Calculated properties

crystal	space group	observed	theory	result
CrMnAs	P4/nmm	ordered moment 3.14 μB (Cu2Sb type, for Mn, M(II) site, mainly Mn)	DFT-PBE	site magnetic moment (max.) 2.99 μB; μ_0M_s 0.00 T; absolute DOS spin polarization at EF 0.0 %
F6 Rb3 Y1	I4/m	-	DFT-r2SCAN	crystal density 3.67 g cm⁻³; signed distance to the hull of all other phases (positive above) 24 meV/atom; cohesion energy 4.71 eV atom⁻¹